gas-phase DEA pathway from ZrF(OH)2 to the fragment anion OH⁻ and its neutral counterpart ZrF(OH) | PBE0-D3(BJ)//ωB97X-D3(BJ) (remark: not checked against measurements; a ground state's spin is unsure) | thermodynamic energy threshold E_thr at 0 K: 4.00 eV
low-density a-InGaZnO4 (ρ = 5.53 g/cm³), Zn atom (bonded to 4 O at 1.88 to 2.02 Å), pristine, quenched model 4 | r2SCAN meta-GGA (remark: such values missed their lab check; a learned potential made the glass) | QCC C_Q for Zn-67: -19.3 MHz | η_Q: 0.85
gaseous Ag(OH), name: hydroxosilver | binary-encounter-Bethe (BEB) theory on Hartree-Fock orbitals with an ωB97M-V threshold (remark: not checked against measurements; Hartree-Fock's electronic state may differ from DFT's) | Maxwell-averaged electron ionisation rate coefficient ⟨σv⟩ at T_e = 2 eV: 2.3e-16 m³/s | Maxwell-averaged electron ionisation rate coefficient ⟨σv⟩ at T_e = 3 eV: 1.7e-15 m³/s | Maxwell-averaged electron ionisation rate coefficient ⟨σv⟩ at T_e = 5 eV: 1e-14 m³/s | Maxwell-averaged electron ionisation rate coefficient ⟨σv⟩ at T_e = 10 eV: 5e-14 m³/s
the aqueous cleavage of the Si-C bond of Si(OSiH3)2(OH)-CH3 (a cluster model of a low-k organosilicate) by acid hydrolysis with H3O⁺, 3 further explicit waters, etchant at 1 mol/L, an alternative to the lowest path found, direct path with no adduct | ωB97M-V/C-PCM//B3LYP-D4 (remark: this method missed its lab check; rough, as a constrained structure stands in for a saddle; probably too high, as the hydronium must stay beside the bond) | Gibbs free energy barrier at 25 °C (largest rise from the reactants or any preceding minimum): 195.7 kJ/mol
Ruddlesden-Popper phase Ca2SnO4, stress-free, space group Pbca, the ideal Ruddlesden-Popper cell's axes a ≤ b, single domain at 0 K and fixed strain | r2SCAN+rVV10 with PBEsol's Born charges and ε∞ | ε_s along a: 13.1 | static ε_r along b: 13.1 | static dielectric tensor component ε_cc: 10.9
S atom adsorbed on pristine Si(100) in the p(2×2) buckled-dimer reconstruction, surface coverage 0.85 /nm² | r2SCAN+rVV10 (remark: this method missed its lab check) | ΔE_ads (negative means binding): -4.98 eV
amorphous oxide of Ga and Zn in the atomic ratio 5:1, O atom (bonded to 2 Ga; 3.11 Å from the defect) at interstitial H (charge +1; as a hydroxyl; nearest metals Ga at 2.3 Å, Ga at 2.4 Å, Zn at 2.4 Å, Ga at 2.7 Å and Ga at 2.8 Å) | HSE06 on r2SCAN geometries (remark: such values missed their lab check; a learned potential made the glass; the sign means little, as η is near 1) | ¹⁷O QCC (C_Q): -5.07 MHz
bare Ru(0001), reaction Hf(OtBu)4 → C16H35HfO4* + H* (by C-H scission; Hf(OtBu)4 = tetrakis(tert-butoxo)hafnium) at a full inhibitor layer of acetic acid (bound by AcOH → C2H3O2* + ½ H2; 7.6 per nm²), less one molecule per cell,, 1.57 nm² cell, gas at 10 Pa | transition-state theory on optB88-vdW//r2SCAN+rVV10 (remark: not checked against measurements; with estimated vibrations) | Arrhenius activation energy of the surface reaction starting from the adsorbed state at 250 °C: 1.98 eV | log10 of the first-order rate constant for reaction of the adsorbed species, in s⁻¹, at 250 °C: -7.8 | decadic logarithm of the reverse reaction rate constant, k in s⁻¹, at 250 °C: 9.2 | decadic logarithm of the reaction probability per incident molecule at 250 °C: -20.0
single Mn atom on freestanding pristine monolayer InSe | rev-vdW-DF2 on r2SCAN+rVV10 geometries (remark: the same calculation in r2SCAN+rVV10 missed its lab check) | binding energy at the most stable site, relative to the free atom (positive = bound): 1.56 eV
amorphous oxide of Ga and Zn in the atomic ratio 2:1, Ga atom (with a share of the trapped electrons; neighbours O at 1.88, 1.89 and 1.90 Å; nearest metal Ga at 2.42 Å; 3.06 Å from the defect) at an O vacancy holding one H (charge -1; as H on metal; the missing O was bonded to 3 Ga; nearest metals Ga at 1.8 Å, Ga at 2.4 Å, Ga at 2.5 Å, Ga at 2.6 Å and Zn at 3.0 Å) | HSE06 on r2SCAN geometries (remark: such values missed their lab check; a learned potential made the glass; metals trap two of the electrons, and in HSE06 such forms are almost never as stable as charge +1) | gallium-71 quadrupolar coupling C_Q: -12.2 MHz | η_Q: 0.52
amorphous phase of In-Ga-Zn-O with 3:2:1 cation stoichiometry, In atom (neighbours O at 2.07, 2.09, 2.14, 2.14 and 2.23 Å; nearest metal Ga at 3.11 Å; 4.77 Å from the defect) at an O vacancy (charge +1; the missing O was bonded to 1 In, 1 Ga and 2 Zn; nearest metals Ga at 1.9 Å, Zn at 2.2 Å, Zn at 2.2 Å, In at 2.4 Å and In at 3.5 Å) | HSE06 on r2SCAN geometries (remark: a learned potential made the glass; it may ionize in a larger cell; this form is never the stable one in HSE06) | s-channel spin population in the atom's projector augmented-wave sphere: 0.003 electrons | p-orbital spin population in the atom's PAW sphere: 0.003 electrons | net spin of d character in the atom's projector augmented-wave sphere: 0.002 electrons
2H-WS2 in P63/mmc, C on S's site, 2H polytype, at the measured lattice, charge 0, atom: W with 1 C at 2.02 Å and 5 S at 2.41 to 2.44 Å, 2.0 Å from the defect | PBEsol ΔSCF on r2SCAN geometries (remark: such values missed their lab check, which had only other elements) | W 4f core-level shift relative to the perfect crystal: -0.20 eV
monoclinic HfO2 in P21/c, Re on Hf's site, net spin 3 μB at charge 0 and 2 μB at charge -1 | HISS (remark: this method missed its lab check) | charge-state transition level (-1/0) referenced to the VBM: 5.26 eV | charge-state transition level (-1/0) under the CBM: 1.32 eV
gaseous Mo(PH3), name: (phosphine)molybdenum | ωB97X-D3(BJ) (remark: a species has a lower, rearranged form) | zero-point energy E_ZP: 0.698 eV | smallest harmonic wavenumber: 171 1/cm | highest ν_harm: 2473 1/cm
an isolated pair of neutral N and Fe atoms, lowest electronic state found, positive if the Fe end is positive | scalar-relativistic r2SCAN | dipole moment at a separation of 0.4 Å: -0.08 D | dipole moment at a separation of 0.45 Å: -0.51 D | dipole moment at a separation of 0.5 Å: -0.78 D | dipole moment at a separation of 0.6 Å: -2.61 D | dipole moment at a separation of 0.7 Å: -3.09 D | dipole moment at a separation of 0.8 Å: -2.84 D
P21/c-phase HfO2 doped with tin (3.12% of cations) and containing uncompensated oxygen vacancies (1.56% of oxygen sites), fully relaxed, single Hf31SnO63 SQS | r2SCAN+rVV10 (remark: not checked against measurements) | minimum pseudocubic lattice parameter: 5.076 angstrom | median of the three pseudocubic lattice parameters: 5.190 angstrom | max(a_pc, b_pc, c_pc): 5.255 angstrom
bare α-Al2O3 (0001) substrate, surface O atom (bonded to 5 Al; 2.2 Å below the adsorbate-free surface's top heavy atom; one of 3 alike) beside the adsorbed product of the step SiMe3(NMe2) → SiMe3* + NMe2*, at a coverage of 0.73/nm² | HSE06 ΔSCF on r2SCAN+rVV10 geometries (remark: its lab check passed, but had no case like this; the product may have lower forms) | O 1s core-electron binding energy (CEBE) from the adsorbate-free substrate's vacuum level on a scale anchored to one measured line: 535.69 eV | O 1s chemical shift referenced to the substrate's own O 1s line: 0.45 eV
OH-terminated amorphous SiO2 (4.1 OH nm⁻²), surface O atom (bonded to Si, and to Hf of the adsorbate; 0.5 Å below the adsorbate-free surface's top heavy atom) beside the adsorbed product of the step (O)2HfCl2* + H2O → (O)2HfCl(OH)* + HCl (earlier: HfCl4 binds at O-H and loses Cl as HCl, then the grafted group loses Cl as HCl to another O-H), at a coverage of 0.69/nm² | r2SCAN on r2SCAN+rVV10 geometries (remark: one small patch, and a learned potential made the glass; the surface is metastable, as it has a lower form; the product may have lower forms) | initial-state Bader charge of O (no core hole): -1.43 e | Bader charge of O with the core hole (hole charge included): -0.81 e
beta-Si3N4 in P63/m, B on Si's site next to Si on N's site, in its lowest form at each charge | HSE06 hybrid DFT (remark: not checked against measurements) | ΔE_f (q = +2, E_F = E_VBM) at a hydrostatic volume change ΔV/V_0 = -1.5%: 110 meV | ΔE_f (q = +2, E_F = E_VBM) at a hydrostatic volume change ΔV/V_0 = +1.5%: -118 meV | change in defect formation energy at -2% biaxial strain in the (001) plane for charge state +2, with the Fermi level at the VBM: 622 meV | change in defect formation energy at +2% biaxial strain in the (001) plane for charge state +2, with the Fermi level at the VBM: -760 meV | strain-induced shift in formation energy for the lowest-energy defect orientation, uniaxial stress along [100], -1% strain, q = +2, E_F = E_VBM: -38 meV | strain-induced shift in formation energy for the lowest-energy defect orientation, uniaxial stress along [100], +1% strain, q = +2, E_F = E_VBM: -174 meV
wz-AlN:Ca,Hf with 8.33% Ca and 8.33% Hf as percentages of all cation sites, (0001) film, biaxial strain ε = -1%, one quasi-random cation arrangement in an Al40Ca4Hf4N48 cell | r2SCAN meta-GGA (remark: not checked against measurements) | ε_11^S (static, ⊥ c): 8.61 | ε_33^S (static): 10.72
gas-phase reaction TaF4(NH2) → TaF3(NH2) + F | ωB97M-V//PBE0-D3(BJ) | bond-breaking enthalpy at 298 K: 599.9 kJ/mol | ΔG_r at 298 K and 1 bar: 553 kJ/mol | ΔG_r at 500 K and 1 bar: 520 kJ/mol | ΔG_r at 700 K and 1 bar: 488 kJ/mol
gas-phase dissociative electron attachment e⁻ + PGMEA → CH3OCH2CH(O)CH3 + CH3CO⁻, parent molecule: 1-methoxy-2-propyl acetate | ωB97M-V//ωB97X-D3(BJ) (remark: not checked against measurements) | thermodynamic energy threshold E_thr at 0 K: 3.84 eV
Ti(OiPr)4 adsorbed on bare C54-TiSi2(001), coverage 0.64 per nm², intact | r2SCAN+rVV10 (remark: the thin slab distorts; the surface is metastable, as it has a lower form) | net Bader charge of the adsorbate: -0.60 e | adsorbate-induced work function change: -0.47 eV
gas-phase reaction Rh(hfac)(CO)2 → Rh(hfac)(CO) + CO, hfac: hexafluoroacetylacetonate | r2SCAN-D4//PBE0-D3(BJ) (remark: not checked against measurements) | molar enthalpy of reaction at 298 K: 242.6 kJ/mol